gas-phase dissociation toluene → CH2Ph + H by r²SCAN-D4//ωB97X-D3(BJ) (remark: not checked against measurements) -> bond dissociation energy at 0 K 3.58 eV
dimerized Si0.5Ge0.5(100)-(2×1) with all dimer atoms singly capped by hydrogen, etch step H2O2(g) → H2O (near the surface, with no covalent bond to it) + O (on the site's neighbour Si and a further Ge), with the surface's Si-Ge parted (the first reaction of H2O2 near the Si-Si back bond of (*Ge)(*GeH)(*Si)SiH), at a site with one Si that starts bonded to Si at 2.36, Si at 2.36, Si at 2.39 and Ge at 2.41 Å, 1.22 nm² cell by transition-state theory on RPBE//r²SCAN+rVV10 (remark: r2SCAN+rVV10 missed its lab check on barriers; another bond may react more easily; one random arrangement of the alloy) -> log10 of the rate of crossing the barrier in s⁻¹ (from the gas at 1 Torr, per free site, 25 °C) -13.4, log10 of the rate of crossing the barrier in s⁻¹ (from the gas at 1 Torr, per free site, 250 °C) -6.4, log10 of the rate of crossing the barrier in s⁻¹ (from the gas at 1 Torr, per free site, 600 °C) -2.5
tetragonal (P42/nmc) ZrO2 with Dy on 18.8% of the cation sites and compensating vacancies on 4.69% of the O sites, stress-free, one quasi-random Zr26Dy6O61 cell by r2SCAN meta-GGA (remark: not checked against measurements; the tetragonal cell is distorted, and is tetragonal only on average; nearer to cubic than to tetragonal) -> mean optical permittivity 4.86
SiCl4 on an otherwise clean Ru(10-10) surface, coverage 1.09 per nm², intact by rev-vdW-DF2 (remark: the same calculation in r2SCAN+rVV10 missed its lab check; at best metastable, as a reacted form is lower in r2SCAN+rVV10) -> adsorption energy (negative if bound) -2.86 eV
pristine Co(0001), tricarbonyl(trimethylenemethane)ruthenium adsorbed on a full inhibitor layer of acetic acid (bound by AcOH → C2H3O2* + ½ H2; 6.8 per nm²), less one molecule per cell,, 1.47 nm² cell by transition-state theory on optB88-vdW//r²SCAN+rVV10 (remark: not checked against measurements; with estimated vibrations) -> log10 of the rate constant of molecular desorption in s⁻¹ (150 °C) 8.6, log10 of the rate constant of molecular desorption in s⁻¹ (250 °C) 10.4, log10 of the rate constant of molecular desorption in s⁻¹ (350 °C) 11.5
Si27C18O45H54 model of porous organosilicate glass (SiCOH) with two methyls for every three silicon atoms, reaction Si-O + HBr → Si-Br + H-O of one molecule with one Si-O bond, at one 1.64 Å bond picked for a low transition state, with the attacked Si bonded to 3 O and 1 C, and the leaving O to 2 Si at an angle of 133° to the bond by r²SCAN+rVV10 (remark: the glass is a bond-switching model) -> zero-point correction to the energy of the molecule beside the bond before it reacts (relative to the free gas and the empty glass) 0.05 eV, zero-point correction to the reaction energy (from the free gas and the empty glass) 0.12 eV
hydroxylated monoclinic HfO2 (-111) facet with 2.3 terminal OH and 2.3 μ-OH groups per nm², surface O atom (bonded to 2 Hf, and to Hf of the adsorbate; 0.7 Å below the adsorbate-free surface's top heavy atom) beside the adsorbed product of the step O-H* + O-Hf(NEtMe)3* → (O)2Hf(NEtMe)2* + HNEtMe (earlier: Hf(NEtMe)4 binds at O-H and loses NEtMe as HNEtMe), coverage 0.76 per nm² by r²SCAN+rVV10 (remark: the product may have lower forms) -> shortest bond length O-Hf 2.08 Å, longest bond length O-Hf 2.12 Å, bond length O-Hf (to the adsorbate) 2.07 Å
SiO2(101) (α-cristobalite, 4.9 single silanols/nm²), band of the O-H stretch of hydrogen-bonded OH bonded to Mo (one mode per cell) at the reacting site after the step O-MoCl4* + H2O → O-MoCl3(OH)* + HCl (earlier: MoCl5 binds at O-H and loses Cl as HCl), 1.6 nm² cell by r²SCAN+rVV10 (remark: such values missed their lab check in r2SCAN+rVV10; the product may have lower forms; rough for a hydrogen-bonded group) -> anharmonic wavenumber (Morse estimate) 2754 cm-1